{"compound": "germanium (100) surface in the 2×1 reconstruction with one hydrogen atom at each end of every dimer", "system": "etch step (*Ge)2(*GeH)GeH + H2O(g) + H2O(g) → (*Ge)2(*GeH)Ge(OH) + H2(g) + H2O(g) (H2O replacing H, with a second H2O as the proton's relay), simulation cell of 1.28 nm²", "method": "r2SCAN+rVV10", "ZPE correction to the activation energy from the adsorbed state [eV]": -0.11, "vibrational zero-point correction to the saddle-point energy relative to the infinitely separated reactants [eV]": 0.01, "zero-point energy correction to the co-adsorption energy of the two reactant molecules [eV]": 0.12, "ZPE correction to the reaction energy (separated reactants → separated products) [eV]": -0.15}
{"compound": "cleavage of hydrogen from surface-bound CH3CH(CH2)CH3, with CH3C(CH2)CH3 and H both staying adsorbed, on Al3Ti(110) terminated by aluminum", "method": "r2SCAN+rVV10//rev-vdW-DF2", "remark": "the same calculation in rev-vdW-DF2 missed its lab check", "activation energy (E_a) relative to the adsorbed reactant state [eV]": 1.04}
{"compound": "gaseous ZnMe2", "system": "name: dimethylzinc", "method": "r2SCAN-D4//ωB97X-D3(BJ)", "remark": "this method's mean absolute error is over its lab check's limit", "VIE [eV]": 9.19}
{"compound": "InGaZnO4 in the amorphous phase", "system": "O atom (neighbours Ga at 1.94 Å (which has 5 O), In at 2.08 Å (6 O), Zn at 2.12 Å (5 O), In at 2.39 Å (6 O); 2.18 Å from the defect) at an O vacancy (charge +2; the missing O was bonded to 1 In and 3 Zn; nearest metals Zn at 2.0 Å, Zn at 2.1 Å, In at 2.3 Å, Zn at 2.6 Å and In at 3.2 Å), broadened by 1 eV, energy scale aligned to the experimental peak of ZnO", "method": "r2SCAN with a full core hole", "remark": "such values missed their lab check; a learned potential made the glass", "onset energy of the oxygen K-edge NEXAFS spectrum at the 0.25 Mb level [eV]": 531.65, "center of mass of the O K-edge XAS spectrum between 528 and 548 eV [eV]": 538.69, "energy of the 1st of 3 peaks in the oxygen K-edge X-ray absorption spectrum [eV]": 533.9, "O K-edge absorption peak energy (2nd of 3 peaks) [eV]": 538.8, "photon energy at the 3rd of 3 O K-edge absorption maxima [eV]": 541.3}
{"compound": "amorphous In-Ga oxide (In:Ga = 1:5)", "system": "Ga atom (bonded to 4 O at 1.82 to 1.85 Å) (the higher in coupling of 2 such), defect-free, quenched sample 2", "method": "r2SCAN with semicore states", "remark": "such values missed their lab check; a learned potential made the glass", "⁷¹Ga quadrupolar coupling constant C_Q [MHz]": -10.6}
{"compound": "SiBr3N(CH3)2 adspecies on the Si termination of TaSi2(10-12)", "method": "rev-vdW-DF2", "remark": "this method missed its lab check on binding energies", "Gibbs free energy change on adsorption (harmonic) at 200 °C and 10 Pa [eV]": 0.65, "Gibbs free energy change on adsorption (harmonic) at 300 °C and 10 Pa [eV]": 0.94, "Gibbs free energy change on adsorption (harmonic) at 400 °C and 10 Pa [eV]": 1.23}
{"compound": "hcp Ru(0001) / 12 atomic planes of O-terminated rutile RuO2(100) / hcp Ru(0001) junction", "system": "stack given from the bottom up, 12/5/12 in-plane cell matching, maximum strain 3%, parallel close-packed rows", "method": "RPBE", "remark": "the same calculation in r2SCAN missed its lab check; an idealized interface; a layer is distorted or partly rebuilt; a lower structure may exist", "work of adhesion per unit area of the upper Ru to the RuO2 [J m⁻²]": 1.53}
{"compound": "gaseous ScCl3⁻", "system": "doublet, anion of: scandium trichloride", "method": "ωB97X-D3(BJ)", "ω_harm (mode 1 of 6, numbered by increasing wavenumber) [cm⁻¹]": 78, "ω_harm (mode 2 of 6, numbered by increasing wavenumber) [cm⁻¹]": 81, "ω_harm (mode 3 of 6, numbered by increasing wavenumber) [cm⁻¹]": 85, "ω_harm (mode 4 of 6, numbered by increasing wavenumber) [cm⁻¹]": 273, "ω_harm (mode 5 of 6, numbered by increasing wavenumber) [cm⁻¹]": 384, "ω_harm (mode 6 of 6, numbered by increasing wavenumber) [cm⁻¹]": 384}
{"compound": "reaction Mo((CH3)3CN)2(N(CH3)2)2* → Mo((CH3)3CN)2(N(CH3)2)* + N(CH3)2* on Mo(110) precovered with 1.7 N(CH3)2 per nm²", "system": "in-plane cell area 1.75 nm²", "method": "r2SCAN+rVV10//rev-vdW-DF2", "remark": "the same calculation in rev-vdW-DF2 missed its lab check on clean surfaces' barriers", "activation energy (E_a) relative to the adsorbed reactant state [eV]": 0.23, "transition-state energy referenced to the vapour-phase reactant [eV]": -4.41, "E_TS(covered) − E_TS(clean), both relative to the gas phase [eV]": 0.13}
{"compound": "β-Si3N4(0001) surface bearing 6.0 OH and 6.0 NH per square nanometer", "system": "ordered monolayer of the aminosilane C6H17NSi (O-H* + R-SiMe2(NMe2) → O-SiMe2R* + HNMe2, R = ethyl), molecular coverage 2 nm⁻², 1 per periodic cell", "method": "optB88-vdW on rev-vdW-DF2 geometries", "remark": "not checked against measurements", "ΔE_rxn per molecule (vs uncoated surface + gas, negative if favourable) [eV]": -1.21}
{"compound": "the reaction SiH2N(CH3)2* → SiHN(CH3)2* + H* on Si-terminated tetragonal WSi2(112)", "method": "harmonic transition-state theory on RPBE//rev-vdW-DF2", "remark": "the surface itself rearranges", "common logarithm of the rate constant of the back reaction in s⁻¹ per site, at 300 °C and unit coverages": 7.8}
{"compound": "initial complex of IrF6 with Si2H6 on the gas-phase ligand-exchange pathway to IrHF5 + SiH3SiH2F", "system": "2S + 1 = 4", "method": "ωB97X-D3(BJ)", "S − ΣS(free reactants) at 298 K, 1 bar [J/(mol K)]": -119.3, "r(F–Si) for the extra bond linking the two reactants [angstrom]": 1.98, "Mayer bond order of the additional F–Si bond between the two reactants": 0.45, "Hirshfeld fragment charge (first reactant) [e]": -0.18, "N_α − N_β on the first reactant fragment": 2.06}
{"compound": "Ta(CH3C(CH2)(CH3)N)* → Ta* + CH3C(CH2)(CH3)N* on the Al-terminated Al3Ta(110) surface", "method": "optB88-vdW//rev-vdW-DF2", "remark": "this method puts whole depositions too far uphill", "reaction energy relative to isolated adsorbed species, without coadsorbate interactions [eV]": 0.99}
{"compound": "the aqueous cleavage of the Ge-O bond of GeH2(GeH3)-OH (a cluster model of germanium) by H2O2 (keeping its O-O bond)", "system": "3 further explicit waters, etchant at 1 mol/L, associative path", "method": "LC-ωPBE-D3(BJ)/SMD//B3LYP-D4", "remark": "this method missed its lab check", "Gibbs energy change ΔG for forming the prereaction complex from the separated reactants at 25 °C [kJ mol⁻¹]": 21.2, "ΔG of the adduct intermediate with respect to the separate reactants at 25 °C [kJ mol⁻¹]": 97.9, "Gibbs free energy of the product complex relative to the separated reactants at 25 °C [kJ mol⁻¹]": 24.0}
{"compound": "gas-phase ion-pair formation e⁻ + Ir(hfac)(C2H4)2 → Ir(C2H4)2⁺ + hfac⁻ + e⁻", "system": "hfac: hexafluoroacetylacetonato", "method": "r2SCAN-D4//ωB97X-D3(BJ)", "remark": "not checked against measurements; a ground state's spin is unsure", "thermodynamic energy threshold E_thr at 0 K [eV]": 7.58}
{"compound": "thermal ALD of IrSi on Si-terminated IrSi(011) (axes b < a < c) from IrCl3, then Si2H6", "system": "doses: 10 Pa for 2 s then 100 Pa for 10 s, with 5 s purges", "method": "a mean-field microkinetic model on rev-vdW-DF2 (worse than guessing on published processes)", "remark": "this model missed its lab check; growth from the precursor alone may be false; some by-products' volatility is assumed; saturation is unsure, as dense layers rebuild the surface; self-limited growth, off the film's composition; the amount may depend on the film's assumed reach; growth may be false, as a reactant would probably just condense", "net per-cycle Ir growth at 200 °C [atoms/nm²]": 12, "net per-cycle Si growth at 200 °C [atoms/nm²]": 19}
{"compound": "two-atom system of uncharged C and Na in free space", "system": "collision: head-on, energy: CM frame, electronic state: lowest found", "method": "scalar-relativistic ωB97M-V", "remark": "not checked against measurements", "turning-point distance for a collision energy of 1000 eV [angstrom]": 0.2581, "turning-point distance for a collision energy of 3000 eV [angstrom]": 0.1402}
{"compound": "bare W(110)", "system": "ordered monolayer of the carboxylic acid C12H24O2 (R-COOH → RCOO* + ½ H2, R = undecyl), 4.04 molecules per nm², 2 per cell", "method": "optB88-vdW on rev-vdW-DF2 geometries", "remark": "this kind of calculation missed its lab check; such changes were mostly too negative; noisy by about 0.05 eV", "work function change upon coating [eV]": -1.90}
{"compound": "wurtzite Al0.67Sc0.33N alloyed with Ga at 8.33% of the cation sites", "system": "(0001) growth plane, -2% biaxial strain, disorder represented by a single quasi-random Al28Sc16Ga4N48 supercell", "method": "r2SCAN+rVV10", "crystal volume per cation-sublattice site [Å³]": 22.79, "c/a": 1.605, "average internal parameter u": 0.3835, "mean of the two in-plane normal stresses (positive in tension) [GPa]": -6.4}
{"compound": "interstitial O2 in amorphous In-Zn-O (In:Zn = 5:1)", "system": "at a site beside a void where it rests at charge 0 as a triplet O2 molecule, with O bonded to In at 2.37 Å, In at 2.44 Å, and O bonded to no metal", "method": "r2SCAN meta-GGA", "remark": "a learned potential made the glass; not checked against measurements, and a related check on crystals missed; one site in one model; in a larger cell the conduction band may take its electrons", "trap depth E_c − E_t (0/2-) [eV]": -0.08}
{"compound": "aqueous Si–N bond hydrolysis in the silicon nitride model cluster Si(NH2)3-NH2 with assistance from H2PO4⁻", "system": "extra explicit waters: 3, etchant: 1 M, mechanism: associative", "method": "ωB97M-V/C-PCM//B3LYP-D4", "remark": "this method missed its lab check; in ωB97M-V/SMD it lies below a neighboring minimum, so is no barrier from that side", "Gibbs free energy of the fourth transition state (H transfer) relative to the separated reactants at 25 °C [kJ mol⁻¹]": 18.6, "G_rel of the fifth TS (2 H transfers) at 25 °C, referenced to the free reactants [kJ mol⁻¹]": 14.0}
{"compound": "gas-phase dissociative ionization e⁻ + AsCl2(OtBu) → AsCl2⁺ + OtBu + 2 e⁻", "method": "r2SCAN-D4//ωB97X-D3(BJ)", "remark": "not checked against measurements", "thermodynamic energy threshold E_thr at 0 K [eV]": 11.60}
{"compound": "the gas-phase dissociative electron attachment e⁻ + Me2NNH2 → CH3N(CH2)NH2 + H⁻", "system": "parent molecule: 1,1-dimethylhydrazine", "method": "B2GP-PLYP-D3(BJ)//ωB97X-D3(BJ)", "remark": "not checked against measurements", "thermodynamic energy threshold E_thr at 0 K [eV]": 3.34}
{"compound": "polar orthorhombic (Pca21) Hf0.5Zr0.5O2 with Co on 6.25% of the cation sites and compensating vacancies on 3.12% of the O sites", "system": "zero stress, single Hf15Zr15Co2O62 SQS, single domain, axis 1 ∥ long axis, axis 3 ∥ P (fluorite reference)", "method": "r2SCAN+rVV10", "frozen-ion piezoelectric constant e33 [C/m²]": 0.55, "relaxed-ion minus clamped-ion piezoelectric constant e33 [C/m²]": -1.45, "clamped-ion elastic stiffness C33 [GPa]": 436}